DFT results

| Compound | Space group | Method | Density ρ [g/cm³] | E_compound − E_competing phases [meV atom⁻¹] | Cohesive energy of the solid [eV per atom] |
|---|---|---|---|---|---|
| GeSbSe₄ | P1̄, no. 2 | r²SCAN+rVV10 | 4.99 | 23 | 3.19 |